Simulation summary

[r²SCAN+rVV10] amorphous Al2O3 with 7.2 OH/nm², reaction O-[C5H15N2Si]* + MoO2Cl2 → O-MoO2Cl* + [C5H15N2Si]Cl at a full inhibitor layer of tris(dimethylamino)(methyl)silane (bound by SiMe(NMe2)3 + H* → SiC5H15N2* + C2H7N; 1.8 per nm²), less one molecule per cell,, cell footprint 1.11 nm² (remark: an unconfirmed saddle; one patch of a glass that a learned potential made; the slab has a lower form): partial charge of the reacting O atom at the transition state from Bader analysis = -1.32 e, partial charge of the reacting Si atom at the transition state from Bader analysis = 3.07 e, partial charge of the reacting Mo atom at the transition state from Bader analysis = 2.59 e, partial charge of the reacting Cl atom at the transition state from Bader analysis = -0.77 e
[r²SCAN+rVV10] amorphous SiO2 with 4.1 OH per nm², reaction Ru(tmm)(CO)3 → Ru(tmm)(CO)2* + CO (Ru(tmm)(CO)3 = tricarbonyl(trimethylenemethane)ruthenium) at a full inhibitor layer of HCOOH (bound by HCOOH + OH* → CHO2* + H2O; 4.1 per nm²), less one molecule per cell,, 1.45 nm² cell (remark: one patch of a glass that a learned potential made; the slab has a lower form): partial charge of the reacting O atom at the transition state from Bader analysis = -1.67 e, partial charge of the reacting Ru atom at the transition state from Bader analysis = 0.85 e, partial charge of the reacting C atom at the transition state from Bader analysis = 1.15 e